Task: estimate the PET-OMat-S (machine-learned potential) result for CaMnPb (P4/nmm) (remark: not the ground state).
Answer: average volume per atom 26.2 A^3/atom

Q: What does DFT-PBE give for B5NP2As2 (R3m)?
A: The average volume per atom is 11.5 A^3/atom.